r2SCAN+rVV10 predicts that RbCu2ThCl8 [#2] has an electron effective mass of 20.00 electron masses.
r2SCAN shifted to the HSE06 gap gives HfZrO4 [Cmmm] a refractive index at 589 nm (along a) of 2.04, a refractive index at 589 nm (along b) of 2.04 and a refractive index at 589 nm (along c) of 2.15.
r2SCAN+U predicts that Cs2CrF6 [#225] has a shear modulus of 5.9 GPa, a Young's modulus of 16.1 GPa, a Poisson ratio of 0.35, a density of 3.99 g/cm³, a hydrostatic bulk modulus of 18.4 GPa and a universal anisotropy index of 0.30.
r2SCAN+rVV10 predicts that SrZn2Sb2 [#38] has a states at the Fermi level per eV per atom of its element (Sr 4d) of 0.039, a states at the Fermi level per eV per atom of its element (Zn 3d) of 0.005, a states at the Fermi level per eV per atom of its element (Sb 5s) of 0.00 and a states at the Fermi level per eV per atom of its element (Sb 5p) of 0.15.
r²SCAN gives LiLa2VO6 [P-1] an electron mass (at 19° from [110]) of 9.7 m_e and an electron mass (at 19° from [1−10]) of 14 m_e.
r²SCAN predicts that Cu3Zn4Ga [#51] has a resistivity times mean free path along worst axis of 12.0 ×10⁻¹⁶ Ω m².
r²SCAN predicts that ScZr12In3 [#123] has a shear modulus of 48.3 GPa, a Young's modulus of 124 GPa, a Poisson ratio of 0.28, a density of 6.81 g/cm³, a hydrostatic bulk modulus of 94.3 GPa and a universal anisotropy index of 0.72.
r²SCAN gives LaIr2GaSi [#107] a reflectance (450 nm) of 42 %, a reflectance (550 nm) of 45 %, a reflectance (633 nm) of 48 % and a reflectance (650 nm) of 48 %.
r²SCAN predicts that Sr4Mg3 [#139] has a shear modulus of 11.1 GPa, a Young's modulus of 27.6 GPa, a Poisson ratio of 0.24, a density of 2.50 g/cm³, a hydrostatic bulk modulus of 17.7 GPa and a universal anisotropy index of 0.54.
r²SCAN predicts that Y5ScAl6 [#71] has a nearest neighbours (Sc–Al) of 2.97 Å and a nearest neighbours (Y–Al) of 3.04 Å.
r²SCAN gives SrIr2In2 [P21/m] a permittivity at 633 nm (ε1) of -7.5 and a permittivity at 633 nm (ε2) of 20.
r²SCAN predicts that K2CdPt2O6 [#12] has a r2SCAN gap without the coupling of 1.92 eV.
r2SCAN+rVV10 predicts that Al(OH)2I·2H2O [#15] has a hole mass (along b) of 7.5 m_e, a hole mass (along c) of 8.8 m_e and a hole mass (normal to the bc plane) of 18 m_e.
r2SCAN+U gives FeNbF6 [P-1] an electron density of states mass of 7.1 m_e, an effective density of conduction states at 300 K of 4.8e+20 per cm³, a distance to the next conduction band of its spin of 0.06 eV, a distance to the conduction bottom of the other spin of 0.56 eV, a hole mass of 7.5 m_e and a hole density of states mass of 4.4 m_e.
r²SCAN gives promethia (Pm2O3) [#12] a shear modulus of 57.0 GPa, a Young's modulus of 150 GPa, a Poisson ratio of 0.32, a density of 7.31 g/cm³, a hydrostatic bulk modulus of 133 GPa and a universal anisotropy index of 1.1. Experiment gives Pm2O3 (C2/m) a density of 7.48 g/cm³ (B-form (monoclinic)).
r2SCAN+rVV10 shifted to the HSE06 gap predicts that hafnium trisulphide (HfS3) [#63] has a refractive index at 589 nm (along a) of 2.99, a refractive index at 589 nm (along b) of 2.65 and a refractive index at 589 nm (along c) of 2.97.